First-principles data

Compound  Space group  Theory  Result
RhGaLi4O6  C2  hybrid DFT (HSE06)  calculated minimum vertical gap between the valence and conduction bands 0.97 eV
TiVBr6  P-31m  hybrid DFT (HSE06)  calculated minimum vertical gap between the valence and conduction bands 1.45 eV
ReK4O4  C2/m  DFT (r2SCAN)  calculated minimum vertical gap between the valence and conduction bands 0.55 eV; calculated fundamental gap including spin–orbit effects 0.49 eV
BiSbS3  Pnma  GW (G₀W₀@r2SCAN)  calculated minimum vertical gap between the valence and conduction bands 1.97 eV; Z_VBM 0.75; spectral weight of the quasiparticle peak at the CBM 0.79; calculated fundamental gap including spin–orbit effects 1.48 eV; calculated lowest direct bandgap including spin-orbit interaction 1.51 eV